HSE06 on r2SCAN geometries run on HfO2, recoiling Hf atom, monoclinic baddeleyite structure, axes a < b < c, β = 99°, bonded to 7 O, 192-atom cell at 0 K, kicked along [-1 0.71 -0.52], 22° from pointing at a bonded neighbour, on a line that passes 0.8 Å from the O atom 4.9 Å ahead, one trajectory after a recoil of 32.6 eV (remark: not checked against measurements) finished: energy stored in the relaxed damage = 4.98 eV
DFT-r2SCAN run on boron nitride, recoil event initiated on the nitrogen sublattice, hexagonal BN structure, bonded to 3 B, 192-atom cell at 0 K, at r2SCAN+rVV10's lattice, kicked about 3° off [11-20], 33° from pointing at a bonded neighbour, on a line that passes 0.1 Å from the N atom 2.5 Å ahead, one trajectory after a recoil of 32.6 eV (remark: not checked against measurements) finished: energy stored in the relaxed damage = 10.15 eV
HSE06 on r2SCAN geometries run on indium(III) phosphide (space group F-43m), recoil event initiated on the indium sublattice, bonded to 4 P, 144-atom cell at 0 K, kicked about 3° off [-1-1-1], 68° from pointing at a bonded neighbour, on a line that passes 2.2 Å from the P atom 4.4 Å ahead, one trajectory after a recoil of 10.9 eV (remark: not checked against measurements) finished: energy stored in the relaxed damage = 5.64 eV
r2SCAN molecular dynamics run on GaSb (space group F-43m), recoiling Ga atom, bonded to 4 Sb, 144-atom cell at 0 K, kicked along [-1 -0.72 0.65], 11° from pointing at a bonded neighbour, on a line that passes 0.5 Å from the Sb atom 2.6 Å ahead (remark: not checked against measurements) finished: energy stored in the relaxed damage (after a recoil of 15.7 eV) = 5.91 eV, energy stored in the relaxed damage (after a recoil of 17.2 eV) = 5.91 eV